First-principles data

Formula, Case, Method, Remark, Result
"methylated amorphous SiO2 as a model for SiOCH, with 2.8 Si–CH3 nm⁻² and 1.4 OH nm⁻²", "reaction O-H* + butanal → O-(butanal·H)*, A = 1.45 nm² per cell", HSE06-D3(BJ)//r2SCAN+rVV10, r2SCAN+rVV10 missed its lab check on barriers; one patch of a glass that a learned potential made; the slab may have a lower form, activation barrier (from the adsorbed state) 1.81 eV; transition-state energy (relative to the separated reactants) 0.91 eV
Si(111):H, "reaction AsH3(g) + H* → AsH2* + H2(g) (exchange with a surface group; the two bonds swap partners) at a surface Si atom, in-plane supercell area of 1.15 nm²", r2SCAN+rVV10, not checked against measurements, "activation barrier (from the adsorbed state) 1.94 eV; transition-state energy (relative to the separated reactants) 1.80 eV; reverse barrier (from the adsorbed products) 2.27 eV; overall barrier (largest rise from any state to a later one, desorption included) 1.94 eV"